Simulation summary

With PET-OMAD-S (machine-learned potential), we obtain for triclinic Mg5SrSeS5 in No. 1 a shear modulus (Hill average) of 43.41 GPa, a Young's modulus (Hill average) of 107.2 GPa, a highest zone-centre vibration of the computed cell of 338.9 cm⁻¹, an energy of mixing from SrMg5Se6 and SrMg5S6 in the C2/m structure of 6.065 meV/atom, a Poisson's ratio (Hill average) of 0.235 and a longitudinal speed of sound in a polycrystal of 6.251 km/s.